## Cd2PCl2 in C2/m
HSE06 results
theoretical Eg^dir: 3.229 eV